First-principles data

Within r²SCAN, the neutral selenium vacancy in stannite SnHgCu2Se4 (under selenium-rich conditions) is found to have a defect formation energy of 1.58 eV.
Within r²SCAN, the neutral zirconium vacancy in Zr3Si (P4_2/n, no. 86) (8g site at (0.03, 0.57, 0.24), under Zr-rich conditions) is found to have a defect formation energy of 2.92 eV.
The neutral palladium vacancy in AgPd2Sc (P4/mmm, no. 123) (under palladium-rich conditions) was studied in r²SCAN, where its defect formation energy equals 2.11 eV.
Within r2SCAN+rVV10, a neutral Sn vacancy in SnGeTe2 (R3m) (Sn-rich) is found to have a defect formation energy of 0.01 eV.
Within r²SCAN, the neutral selenium vacancy in VSe (P6_3/mmc, no. 194) (under selenium-rich conditions) is found to have a defect formation energy of 4.37 eV.
Within r²SCAN, the neutral tin vacancy in low-temperature Sn2Co3 (4c site (0.39, 0.25, 0.65), under Sn-rich conditions) (remark: ends as Co on Sn's site beside a vacancy of Co) is found to have a defect formation energy of 0.88 eV.
A neutral Al vacancy in GaAlSb2 (I-42d) (Al-rich) was studied in r2SCAN+rVV10, where its defect formation energy equals 2.70 eV.
Within r²SCAN, the neutral sulfur vacancy in wurtz-stannite CdAg2GeS4 (2a position, fractional coordinates 0, 0.68, 0.32, sulfur-rich environment) is found to have a defect formation energy of 1.84 eV.
Within r²SCAN, the neutral zinc vacancy in SnZn2SiP4 (I-4, no. 82) (2c site (0, 0.5, 0.25), under Zn-rich conditions) is found to have a defect formation energy of 3.45 eV.
The neutral osmium vacancy in Os3Th7 (P6_3mc, no. 186) (under osmium-rich conditions) was studied in r²SCAN, where its defect formation energy equals 1.94 eV.
The neutral platinum vacancy in Pt5MgP (P4/mmm, no. 123) (4i site at (0, 0.5, 0.29), Pt-rich conditions) was studied in r²SCAN, where its defect formation energy equals 1.27 eV.
The neutral germanium vacancy in Rh4La3Ge4 (Immm, no. 71) (4i site at (0, 0, 0.45), Ge-rich conditions) was studied in r²SCAN, where its defect formation energy equals 2.24 eV.
A neutral N vacancy in Ca2NiN2 (I4/mmm) (N-rich) was studied in r²SCAN, where its defect formation energy equals 2.73 eV.
A neutral Pt vacancy in Pt3Ge2 (Cmcm) (site 4c at 0 0.47 0.25, Pt-rich) was studied in r²SCAN, where its defect formation energy equals 0.77 eV.
The neutral zinc vacancy in pyrite-type ZnO2 (under zinc-rich conditions) was studied in r²SCAN, where its defect formation energy equals 4.57 eV.
The neutral iodine vacancy in BaHI (P4/nmm, no. 129) (under iodine-rich conditions) was studied in r2SCAN+rVV10, where its defect formation energy equals 3.72 eV.
Within r²SCAN, the neutral tantalum vacancy in Ta4GaSe8 (F-43m, no. 216) (under tantalum-rich conditions) (remark: Another defect let the crystal relax to a form that is 6 meV per atom lower, so the crystal may be unstable, though in a metal so small a gain may come from the sampling of k-points) is found to have a defect formation energy of 1.67 eV.
The neutral tellurium vacancy in Hf5Te4 (I4/m, no. 87) (under tellurium-rich conditions) was studied in r²SCAN, where its defect formation energy equals 3.70 eV.
Within r²SCAN, the neutral vanadium vacancy in SnVRh2 (I4/mmm, no. 139) (under vanadium-rich conditions) is found to have a defect formation energy of 1.41 eV.
Within r2SCAN+rVV10, the neutral cadmium vacancy in CdMg2Se3 (Cc, no. 9) (under cadmium-rich conditions) is found to have a defect formation energy of 4.35 eV.
Within r²SCAN, the neutral barium vacancy in Ag2Ba (P6/mmm, no. 191) (under barium-rich conditions) is found to have a defect formation energy of 2.76 eV.
Within r²SCAN, the neutral lanthanum vacancy in SnCuLa3S7 (P6_3, no. 173) (under lanthanum-rich conditions) is found to have a defect formation energy of 9.28 eV.
A neutral N vacancy in Ba5Ti2N6 (P-1) (site 2i at 0.24 0.66 0.15, N-rich) was studied in r²SCAN, where its defect formation energy equals 3.32 eV.
The neutral yttrium vacancy in BiYO3 (Pnma, no. 62) (under yttrium-rich conditions) was studied in r²SCAN, where its defect formation energy equals 11.38 eV.
The neutral indium vacancy in In2NiY (Cmcm, no. 63) (under indium-rich conditions) was studied in r²SCAN, where its defect formation energy equals 2.26 eV.
The neutral arsenic vacancy in V3As2 (P4/m, no. 83) (under As-rich conditions, 4j site with fractional coordinates 0.09, 0.25, 0) was studied in r²SCAN, where its defect formation energy equals 3.64 eV.
Within r²SCAN, the neutral oxygen vacancy in Ti4SrBa3O12 (I4mm, no. 107) (8c site (0.25, 0.25, 0.48), under O-rich conditions) is found to have a defect formation energy of 5.17 eV.
Within r²SCAN, the neutral aluminum vacancy in AlZn2O2N (Cmc2_1, no. 36) (under aluminum-rich conditions) is found to have a defect formation energy of 10.04 eV.
The neutral bismuth vacancy in Ta7BiO19 (P-6c2, no. 188) (under bismuth-rich conditions) was studied in r²SCAN, where its defect formation energy equals 7.06 eV.
Within r²SCAN, the neutral oxygen vacancy in WO3 (P-42_1m, no. 113) (in the oxygen-rich limit, 4e position at fractional coordinates 0.24, 0.74, 0.51) is found to have a defect formation energy of 3.48 eV.
The neutral oxygen vacancy in bilayer Ruddlesden–Popper Ni2La3O7 (Cmcm, no. 63) (4c site (0, 0.69, 0.25), under O-rich conditions) was studied in r2SCAN+U, where its defect formation energy equals 2.04 eV.
The neutral nickel vacancy in Ni3CoSi4 (P2_1/m, no. 11) (in the nickel-rich limit, 2e position at fractional coordinates 0.51, 0.25, 0.6) was studied in r²SCAN, where its defect formation energy equals 2.12 eV.